According to PBEsol on rescaled r²SCAN geometries, a free-standing (0001) slab, 0.64 nm thick, of Ru (P6₃/mmc, No. 194) (3 layers of atoms, upper face decorated with ordered hydrogen adatoms at an areal density of 7.9 nm⁻²) has a DOS(EF) normalised by the number of atoms in the conductor of 0.935 states/(eV atom). At the PBEsol + non-self-consistent spin-orbit coupling on rescaled r²SCAN geometries level, a free-standing 1.11 nm thick (111) film of Ir (Fm-3m) (5 atomic layers, with 7.8 Cl atoms/nm² adsorbed in an ordered layer on the top face) shows a DOS(EF) normalised by the number of atoms in the conductor of 1.15 states/(eV atom). According to LDA on PBEsol geometries, aluminum atoms randomly occupying tantalum lattice sites in TaC (Fm3̄m, No. 225) (6% of Ta sites, equivalent to 2.9 per 100 total lattice sites) has a g(EF), electronic density of states per atom at the Fermi level of 0.28 states/(eV atom). At the r2SCAN level, a freestanding 0.82-nm-diameter nanowire oriented along the [110] direction of WSi₂ (I4/mmm, No. 139) (modeled as a periodic W₆Si₁₂ cell of 18 atoms) (remark: partly reconstructed from the ideal cut) shows a g(EF), electronic density of states per atom at the Fermi level of 0.517 states/(eV atom). At the PBEsol level, Mo₈₀C₂₀ in the amorphous state (melted and then quenched) (remark: a learned potential made the glass) shows an electronic DOS N(εF) per atom of 0.69 states/(eV atom). According to r2SCAN, a freestanding 1.26-nm-diameter nanowire oriented along the [110] direction of MoSi₂ (I4/mmm, No. 139) (modeled as a periodic Mo₁₄Si₂₈ cell of 42 atoms) (remark: magnetic here, unlike the bulk, perhaps spuriously; functionals differ widely on its moments; its moments gain little, and may vanish with more k-points) has a g(EF), electronic density of states per atom at the Fermi level of 0.286 states/(eV atom). At the LDA on PBEsol geometries level, Al₅Mo in the amorphous state (melted and then quenched) (remark: a learned potential made the glass) shows an electronic DOS N(εF) per atom of 0.40 states/(eV atom) and an energy above the R-3c crystal of 0.191 eV/atom. According to LDA on PBEsol geometries, randomly placed Cl atoms on Cu sites in Cu (Fm-3m) (2.9 per 100 lattice sites) has a g(EF), electronic density of states per atom at the Fermi level of 0.29 states/(eV atom).